Simulation summary

Crystal; Symmetry; System; Functional; Result
orthorhombic SrCaMg4In2Sn2; Amm2, #38; -; PBEsol; "density of states within about 0.2 eV of the Fermi level 0.277 states/eV per atom; shear modulus (Hill average) 26.68 GPa; Young's modulus (Hill average) 65.95 GPa; Poisson's ratio (Hill average) 0.236; longitudinal speed of sound in a polycrystal 4.235 km/s; transverse speed of sound in a polycrystal 2.489 km/s"
SrPtSn2Si; I4mm; on the lattice of BaPtSn2Si; PBEsol+U+SOC; density of states within about 0.2 eV of the Fermi level 0.289 states/eV per atom
hexagonal ZnAg6Al; P-6m2, #187; on the lattice of MgAg6Al; HISS; density of states within about 0.2 eV of the Fermi level 0.259 states/eV per atom
ScTiAuGa; P4mm; -; OFR2; "density of states within about 0.2 eV of the Fermi level 0.872 states/eV per atom; mean Fermi velocity 2.948 10⁵ m/s"
tetragonal AuZn; I41/amd, #141; -; LDA; "density of states within about 0.2 eV of the Fermi level 0.166 states/eV per atom; mean Fermi velocity 12.77 10⁵ m/s"
ZrVW4; F-43m; -; PBEsol; "density of states within about 0.2 eV of the Fermi level 0.653 states/eV per atom; shear modulus (Hill average) 89.56 GPa; Young's modulus (Hill average) 238.5 GPa; elastic constant C11 332.8 GPa; elastic constant C12 187.1 GPa; elastic constant C44 102.8 GPa"
tetragonal Ca2Sn2SiP; P4mm, #99; -; mBEEF; density of states within about 0.2 eV of the Fermi level 0.362 states/eV per atom
trigonal TaW2Mo2C5; P3m1, #156; -; r2SCAN; density of states within about 0.2 eV of the Fermi level 0.264 states/eV per atom